First-principles data

Fe-Co compound Fe₄Co (P3̄m1), Ni atom occupying a Fe lattice site (Ni(Fe)) (site 3 of 4), 12.5% Ni doping by LDA → near-Fermi-level density of states (DOS, window half-width ≈ 0.4 eV) 1.468 states/eV per atom, spin polarisation near the Fermi level -34.04 %, total magnetization of the cell 21.55 μB, highest spin moment of any atom 2.538 μB
Sc2Se (P63/mmc) by HSE12s → near-Fermi-level density of states (DOS, window half-width ≈ 0.4 eV) 1.096 states/eV per atom
MnCo3Se4 (P-43m), neutral Mn vacancy, 32-atom cell by r2SCAN → near-Fermi-level density of states (DOS, window half-width ≈ 0.4 eV) 0.588 states/eV per atom, spin polarisation near the Fermi level 15.20 %, total magnetization of the cell 46.72 μB, highest spin moment of any atom 4.160 μB
cubic Laves phase ZrCo₂, Y atom occupying a Zr lattice site (Y(Zr)), sublattice concentration 1/8 by HSE06 → near-Fermi-level density of states (DOS, window half-width ≈ 0.4 eV) 0.798 states/eV per atom
scandium zirconium silicide (ScZrSi) (P31m) by r2SCAN-L → near-Fermi-level density of states (DOS, window half-width ≈ 0.4 eV) 1.059 states/eV per atom
Mo-Mn-Ni compound MoMnNi₁₄ (P4/mmm), Cu atom occupying a Ni lattice site (Cu(Ni)) (site 1 of 5), sublattice concentration 1/28 by BEEF-vdW → near-Fermi-level density of states (DOS, window half-width ≈ 0.4 eV) 1.329 states/eV per atom, spin polarisation near the Fermi level -26.51 %, total magnetization of the cell 15.3 μB, highest spin moment of any atom 3.278 μB
U3Fe2Si7 (P2/m), La substituting for U (next to 2 Fe and 12 Si), 1 in 6 by r2SCAN (remark: doubtful) → near-Fermi-level density of states (DOS, window half-width ≈ 0.4 eV) 0.685 states/eV per atom, spin polarisation near the Fermi level 42.03 %, total magnetization of the cell 6.187 μB, highest spin moment of any atom 2.111 μB
hafnium sulfide (Hf₂S) (P6₃/mmc), Ir atom occupying a Hf lattice site (Ir(Hf)), sublattice concentration 1/16 by PBEsol → near-Fermi-level density of states (DOS, window half-width ≈ 0.4 eV) 0.489 states/eV per atom
La-Y-Pd compound LaY₂Pd₉ (P4/mmm) by r2SCAN → near-Fermi-level density of states (DOS, window half-width ≈ 0.4 eV) 0.395 states/eV per atom
TiSnS₂Se₂ (Imm2) by PBEsol → near-Fermi-level density of states (DOS, window half-width ≈ 0.4 eV) 0.322 states/eV per atom
Pt-In-Sn compound Pt₉InSn₂ (P4/mmm), neutral Pt-on-Sn antisite defect (Pt(Sn)), 24 atoms per supercell by PBEsol → near-Fermi-level density of states (DOS, window half-width ≈ 0.4 eV) 0.797 states/eV per atom
NiCo2Te4 (I41/amd) by optB86b-vdW → near-Fermi-level density of states (DOS, window half-width ≈ 0.4 eV) 0.450 states/eV per atom
Ru-Ir compound Ru₃Ir₂ (P6̄m2), Au atom occupying an Ir lattice site (Au(Ir)) (site 1 of 2), 25% Au doping by r2SCAN → near-Fermi-level density of states (DOS, window half-width ≈ 0.4 eV) 0.917 states/eV per atom
Fe2AlGe (P4/mmm), neutral Al-on-Ge antisite, 32-atom cell by LDA → near-Fermi-level density of states (DOS, window half-width ≈ 0.4 eV) 0.908 states/eV per atom, spin polarisation near the Fermi level -19.57 %, highest spin moment of any atom 0.265 μB
Ni6BSi2 (P31m), Ga substituting for Si, 1 in 6 by HSE06 → near-Fermi-level density of states (DOS, window half-width ≈ 0.4 eV) 0.310 states/eV per atom
Ni2AuSn4 (R-3m) by HSE06 → near-Fermi-level density of states (DOS, window half-width ≈ 0.4 eV) 0.301 states/eV per atom
Zr₃Ti₃C₂N₄ (Pmm2), Hf atom occupying a Zr lattice site (Hf(Zr)) (next to 6 N), 16.7% Hf doping by rMS-RPBEl → near-Fermi-level density of states (DOS, window half-width ≈ 0.4 eV) 0.327 states/eV per atom
ruthenium tungsten oxide (RuWO₅) (Pmma) by PBEsol → near-Fermi-level density of states (DOS, window half-width ≈ 0.4 eV) 0.259 states/eV per atom, arithmetic mean of the Voigt and Reuss shear moduli 86.11 GPa, E_Hill 226.3 GPa, VRH Poisson's ratio 0.314, isotropic aggregate VP 6.861 km/s, transverse sound velocity vt of the polycrystalline aggregate 3.573 km/s
Nb2Pd9Bi (P4/mmm), neutral Pd vacancy (site 1 of 4), 24-atom cell by PBEsol → near-Fermi-level density of states (DOS, window half-width ≈ 0.4 eV) 0.675 states/eV per atom
ThSi2-type YSi₂ by OFR2 → near-Fermi-level density of states (DOS, window half-width ≈ 0.4 eV) 0.449 states/eV per atom
Hf-Ir-Ni compound HfIrNi (P2₁/m) by HSE06 → near-Fermi-level density of states (DOS, window half-width ≈ 0.4 eV) 0.515 states/eV per atom
Mo-Pt-Al compound Mo₆PtAl (P4̄m2) by vdW-DF-C09 → near-Fermi-level density of states (DOS, window half-width ≈ 0.4 eV) 0.765 states/eV per atom
BaTeSe (Imm2), neutral vacancy on the Ba sublattice (V(Ba)) (next to 3 Se and 4 Te), 36 atoms per supercell by TM → near-Fermi-level density of states (DOS, window half-width ≈ 0.4 eV) 0.262 states/eV per atom
Co-Ga compound Co₇Ga (Fm3̄m), neutral vacancy on the Co sublattice (V(Co)) (next to 10 Co and 2 Ga), 32 atoms per supercell by r2SCAN → near-Fermi-level density of states (DOS, window half-width ≈ 0.4 eV) 0.812 states/eV per atom, spin polarisation near the Fermi level -65.18 %, total magnetization of the cell 46.73 μB, highest spin moment of any atom 1.988 μB